DFT results

rev-vdW-DF2 predicts that AlH(CH3)2 adsorbed on the PF3-precovered (3.3 nm⁻²), Al/Co-terminated CoAl(110) surface (slab area 0.91 × 10⁻¹⁴ cm² per cell) (remark: a pose with a barely broken bond is lower; an adsorbed state may be short-lived; only a state on top of the layer, and a chemisorbed one may have been missed; it may split as it lands) has a longest Al-C bond length within the adsorbate of 1.97 Å and a Al-H bond length within the adsorbate of 1.60 Å.